Crystal; System; Functional; Remark; Core-level C 1s binding-energy shift (relative to C bonded to 3 H and C in gaseous Ti(OEt)4) [eV]
hydroxylated anatase TiO2(001) at a terminal OH coverage of 4.7 nm⁻²; "C atom (in C4H11O3Ti; bonded to 3 H and C; one of 2 alike) of the adsorbed product of the step O-Ti(OEt)3* + H2O → O-Ti(OH)(OEt)2* + EtOH (earlier: Ti(OEt)4 monomer binds at O-H and loses OEt as EtOH), areal coverage of 0.78 per square nanometer"; PBEsol ΔSCF on r2SCAN+rVV10 geometries; "not checked against measurements; the real surface's full reconstruction is left out; the product may have lower forms"; -0.46